Compound; Space group; Functional; Result
Sr₃Pt₄Ga₂; C2/m, monoclinic; DFT (r2SCAN); "electrons per atom (filled shells, Pt 5d) 9.3; band centre from the Fermi level (filled shells, Pt 5d) -3.01 eV; electrons per atom (filled shells, Ga 4s) 1.4; band centre from the Fermi level (filled shells, Ga 4s) -6.49 eV; electrons per atom (filled shells, Ga 4p) 2.2; band centre from the Fermi level (filled shells, Ga 4p) -3.26 eV"
YPt2In2; P-3m1; DFT (r2SCAN); "electrons per atom (filled shells, In 5p) 2.1; band centre from the Fermi level (filled shells, In 5p) -3.23 eV"
V₂CAs MAX phase; -; DFT (r2SCAN); "electrons per atom (filled shells, As 4p) 3.6; band centre from the Fermi level (filled shells, As 4p) -4.30 eV"
ScAuSi; P6̄2m, hexagonal; DFT (r2SCAN); "electrons per atom (filled shells, Sc 3d) 1.9; band centre from the Fermi level (filled shells, Sc 3d) -2.42 eV; electrons per atom (filled shells, Au 5d) 9.6; band centre from the Fermi level (filled shells, Au 5d) -5.78 eV; electrons per atom (filled shells, Si 3p) 3.4; band centre from the Fermi level (filled shells, Si 3p) -3.49 eV"
Pt₃Al₅Si; C2/c, monoclinic; DFT (r2SCAN); "electrons per atom (filled shells, Pt 5d) 9.0; band centre from the Fermi level (filled shells, Pt 5d) -4.56 eV; electrons per atom (filled shells, Al 3p) 2.0; band centre from the Fermi level (filled shells, Al 3p) -4.01 eV; electrons per atom (filled shells, Si 3p) 2.7; band centre from the Fermi level (filled shells, Si 3p) -3.97 eV"
NbV₄W₅; P4/mmm, tetragonal; DFT (r2SCAN); "electrons per atom (filled shells, Nb 4d) 4.3; band centre from the Fermi level (filled shells, Nb 4d) -2.28 eV; electrons per atom (filled shells, V 3d) 3.9; band centre from the Fermi level (filled shells, V 3d) -1.59 eV; electrons per atom (filled shells, W 5d) 5.0; band centre from the Fermi level (filled shells, W 5d) -2.15 eV"
Pd₄Ga₃Si; R3, rhombohedral; DFT (r2SCAN); "electrons per atom (filled shells, Si 3p) 2.6; band centre from the Fermi level (filled shells, Si 3p) -4.67 eV"
Eu₂LuS₃; P3̄m1, trigonal; DFT (r2SCAN); "electrons per atom (filled shells, Eu 5d) 1.6; electrons per atom (filled shells, Eu 4f) 6.9; band centre from the Fermi level (filled shells, Eu 4f) -0.65 eV; electrons per atom (filled shells, Lu 5d) 2.0; electrons per atom (filled shells, Lu 4f) 14; band centre from the Fermi level (filled shells, Lu 4f) -6.39 eV"
La₅Ga₂; Ibam, orthorhombic; DFT (r2SCAN); "electrons per atom (filled shells, Ga 4p) 2.1; band centre from the Fermi level (filled shells, Ga 4p) -1.35 eV"
CuGa₃; Immm, orthorhombic; DFT (r2SCAN); "electrons per atom (filled shells, Cu 3d) 9.6; band centre from the Fermi level (filled shells, Cu 3d) -3.98 eV; electrons per atom (filled shells, Ga 4s) 1.1; band centre from the Fermi level (filled shells, Ga 4s) -6.31 eV; electrons per atom (filled shells, Ga 4p) 2.1; band centre from the Fermi level (filled shells, Ga 4p) -3.78 eV"
Ni₆InBi; P4/mmm, tetragonal; DFT (r2SCAN); "electrons per atom (filled shells, Ni 3d) 8.9; band centre from the Fermi level (filled shells, Ni 3d) -1.65 eV; electrons per atom (filled shells, In 5s) 1.3; band centre from the Fermi level (filled shells, In 5s) -6.66 eV; electrons per atom (filled shells, In 5p) 2.5; band centre from the Fermi level (filled shells, In 5p) -3.98 eV"
Y₂Ga₃Al₂; Cmcm, orthorhombic; DFT (r2SCAN); "electrons per atom (filled shells, Al 3p) 2.0; band centre from the Fermi level (filled shells, Al 3p) -3.97 eV"
C12H9Cl2N3O4; P-1; r2SCAN+rVV10; "electrons per atom (filled shells, C 2p) 2.5; band centre from the valence band top (filled shells, C 2p) -5.25 eV; electrons per atom (filled shells, H 1s) 0.6; band centre from the valence band top (filled shells, H 1s) -6.66 eV; electrons per atom (filled shells, O 2p) 4.7; band centre from the valence band top (filled shells, O 2p) -3.19 eV"
RbMnGaF₆; P312, trigonal; r2SCAN+U; "electrons per atom (filled shells, Ga 4p) 0.5; band centre from the valence band top (filled shells, Ga 4p) -5.36 eV; electrons per atom (filled shells, F 2p) 5.7; band centre from the valence band top (filled shells, F 2p) -3.97 eV"
BAsO3; P21/c; r2SCAN+rVV10; "electrons per atom (filled shells, B 2p) 1.1; band centre from the valence band top (filled shells, B 2p) -5.26 eV; electrons per atom (filled shells, As 4s) 1.5; band centre from the valence band top (filled shells, As 4s) -6.96 eV; electrons per atom (filled shells, As 4p) 1.7; band centre from the valence band top (filled shells, As 4p) -4.17 eV"
YScPdGa; Amm2, orthorhombic; DFT (r2SCAN); "electrons per atom (filled shells, Ga 4s) 1.2; band centre from the Fermi level (filled shells, Ga 4s) -6.37 eV; electrons per atom (filled shells, Ga 4p) 2.6; band centre from the Fermi level (filled shells, Ga 4p) -1.99 eV"